{"compound": "Ga2PAs", "space_group": "P3m1", "system": "(11-20) face, thickness t = 4.0 Å", "method": "PBEsol", "ionization potential [eV]": 5.66}
{"compound": "orthorhombic tridymite (silica)", "space_group": "C222_1", "system": "(110) face, thickness t = 4.4 Å", "method": "PBEsol", "ionization potential [eV]": 8.37, "expt.": "SiO2 (amorphous): ionisation energy = 9.4 eV"}
{"compound": "LuScO3", "system": "(001) thin film, thickness ≈ 12 Å, indices referred to the ordered cell, Se substituted for the outermost O", "method": "revTPSS", "ionization potential [eV]": 4.94}
{"compound": "GaAl2PAs2", "space_group": "Imm2", "system": "(010) surface, 12.0 Å film", "method": "PBE+SOC", "ionization potential [eV]": 5.25}
{"compound": "BaAu2PbO4", "space_group": "C2/m", "system": "(010) surface, 3.8 Å film", "method": "r2SCAN", "ionization potential [eV]": 5.63}
{"compound": "wurtzite gallium nitride", "space_group": "P6_3mc", "system": "(10-10) face, thickness t = 5.5 Å", "method": "PBEsol+D3(BJ)", "ionization potential [eV]": 5.81, "expt.": "GaN (P63mc): ionisation energy = 7.5 eV (p-type; sum of electron affinity and band gap)"}
{"compound": "hexagonal diamond silicon", "system": "(10-10) face, H-capped slab of thickness 16.7 Å", "method": "LDA", "ionization potential [eV]": 4.43}
{"compound": "PbSO3 (lead sulfite)", "space_group": "Pnma", "system": "(001) face, thickness t = 10.2 Å", "method": "LDA", "ionization potential [eV]": 6.23}
{"compound": "MgZn3S2Se2", "space_group": "P3m1", "system": "(11-20) surface, 6.0 Å film", "method": "PBE", "ionization potential [eV]": 5.96}
{"compound": "Mg3H2Cl4", "system": "(100) thin film, thickness ≈ 7 Å, indices referred to the ordered cell, Br substituted for the outermost Cl", "method": "PBE", "ionization potential [eV]": 7.25}
{"compound": "rutile germanium dioxide", "system": "(110) face, thickness t = 15.9 Å", "method": "PBEsol", "ionization potential [eV]": 7.76}
{"compound": "Sc2AlN3", "space_group": "Immm", "system": "(010) surface, 4.5 Å film", "method": "PBE", "ionization potential [eV]": 3.71}